1. Au₂CuAl [I4̄m2]: EAM (force field) compression modulus 131 GPa
2. NaFeSn₂O₆ [C2/c], -0.8% biaxial strain parallel to (001): optB88-vdW (remark: not the ground state) magnetization M 0.50 μB per atom
3. wurtzite ZnTe [P63mc], +1.6% biaxial strain in the (0001) plane: DFT-PBE min. optical phonon freq. at Γ (imag. as negative) 36.92 cm-1
4. In₃Al₃P₂As₄ [Cm], +1.6% biaxial strain parallel to (010): DFT-PBEsol hole effective mass (harmonic mean over directions) 0.133 m0, total energy per atom referenced to zero strain 5.110 meV/atom, mean biaxial stress (tension positive) 2.082 GPa
5. FeIr [R3̄m], +1.5% biaxial strain parallel to (0001): DFT-PBEsol lattice parameter a 2.691 Å, unit cell dimension c 12.54 Å, density ρ 15.72 g cm⁻³, average nearest-neighbour interatomic distance 2.603 Å, minimum first-shell coordination distance d_min of Fe 2.603 Å, maximum distance from Fe to its first-shell neighbors 2.691 Å
6. HfSnS₂Se₂ [P3m1], -1.2% biaxial strain parallel to (0001): GW (G0W0@LDA) calculated energy band gap 0.93 eV
7. CuSe₃ [P4/mmm]: DFT-PBE (remark: doubtful) density of states within about 0.2 eV of the Fermi energy 0.362 states/eV per atom, Fermi velocity averaged over the Fermi surface 11.69 10⁵ m/s
8. HfZr₆TiN₈ [P2/m], -3% axial strain in the [010] direction: DFT-r2SCAN average volume per atom 11.5 Å^3/atom
9. CoCu₂Al [Immm], -0.75% biaxial strain parallel to (001): EAM (force field) total energy per atom referenced to zero strain 0.959 meV/atom, mean biaxial stress (tension positive) -1.617 GPa
10. NiClI, sheet, +0.5% biaxial strain in its plane: DFT-PBEsol (remark: doubtful) CBM depth below vacuum 5.87 eV
11. In₆MoO₁₂ [R3̄]: SCAN (remark: doubtful) electron effective mass m* 0.29 m0
12. ordered InP₀.₅As₀.₅ [P4̄m2], +2% biaxial strain parallel to (001): PET-OMAD-S (machine-learned potential) average volume per atom 27.2 Å^3/atom
13. AuNiO₂ [P6₃/mmc], +1.5% axial strain in the [11̄00] direction: DFT-PBEsol magnetization M 0.20 μB per atom
14. Sn₄AsF₄Cl [Cm], +2% biaxial strain parallel to (010): vdW-DF2 average volume per atom 25.8 Å^3/atom
15. TiTaNbC₃ [I4mm], -0.8% biaxial strain parallel to (001): DFT (LDA) calculated energy band gap 0.00 eV
16. InSbTe₃, free-standing 2D crystal, both in-plane lattice constants changed by -1%: DFT-PBEsol (remark: doubtful) E_vac − E_VBM 4.74 eV
17. ordered Mg₀.₅Cd₀.₅Se [P3m1]: DFT-PBE average volume per atom 28.3 Å^3/atom
18. Mn3SnN [R-3m]: PET-OMat-S (machine-learned potential) (remark: doubtful) average volume per atom 12.3 Å^3/atom
19. BaSrZr₂O₆ [Cmmm]: LAK (remark: doubtful: it includes the strain energy of another functional's geometry) energy relative to the Amm2 phase -1.65 meV/atom
20. ordered MoS₀.₅Te₁.₅ [P3̄m1], -0.75% biaxial strain parallel to (0001): DFT (LDA) (remark: doubtful: so small a gap may close between the k-points) calculated energy band gap 0.04 eV
21. ordered Mg₀.₅Zn₀.₅O [Cm], -1.5% biaxial strain parallel to (001): DFT-PBEsol total energy per atom referenced to zero strain 3.219 meV/atom, mean biaxial stress (tension positive) -2.779 GPa
22. 1T-hafnium(IV) selenide, +3% biaxial strain parallel to (0001), zero out-of-plane strain: PBE+D3(BJ) average nearest-neighbour interatomic distance 2.694 Å, minimum first-shell coordination distance d_min of Se 2.694 Å, maximum distance from Se to its first-shell neighbors 2.694 Å
23. BaLuMn₂O₅ [P4/nmm]: DFT-r2SCAN highest spin moment of any atom 4.210 Bohr magnetons
24. ZnSe (zinc(II) selenide), +2% biaxial strain parallel to (111): WC total energy per atom referenced to zero strain 5.841 meV/atom
25. SnSi₂C₃ [Cm]: DFT-r2SCAN electron effective mass m* 0.31 m0
26. MgCoO2 [R3m]: PET-OMat-S (machine-learned potential) (remark: not the ground state) Hill-averaged shear modulus G_H 42.73 GPa, aggregate Young's modulus Y (VRH) 114.3 GPa, stiffness matrix element C11 195.0 GPa, stiffness matrix element C12 88.55 GPa, stiffness matrix element C13 71.09 GPa, stiffness matrix element C33 206.9 GPa
27. Ti2GeSi [P4/mmm]: MACE-MPA-0 (machine-learned potential) enthalpy of formation -0.47 eV per atom
28. HfZr₂C₂N [P3m1]: DFT-PBE density of states within about 0.2 eV of the Fermi energy 0.168 states/eV per atom
29. Mg₂Cd₃Zn₃O₈ [P3m1], -1.2% axial strain in the [0001] direction: PBE0@PBE calculated energy band gap 2.40 eV
30. B2 ruthenium monoaluminide [Pm3̄m]: MACE-MPA-0 (machine-learned potential) speed of sound (longitudinal, polycrystalline) 6.707 km/s, shear sound speed (polycrystalline) 3.931 km/s, Debye temperature from elastic constants 543.3 K
31. natrite (soda ash), +3.6% biaxial strain parallel to (100), zero out-of-plane strain: DFT-r2SCAN calculated E_g (direct) 4.257 eV
32. Cd₅S₃SeTe [Imm2]: DFT-PBE (remark: doubtful) hole effective mass (harmonic mean over directions) 0.217 m0